Computed values

Mg3RuPd2InGe2 (Amm2) | rSCAN (remark: doubtful: it includes the strain energy of another functional's geometry) | mixing enthalpy with respect to P-62m Mg3RuPd2Ge3 and P-62m Mg3RuPd2In3: -4.715 meV/atom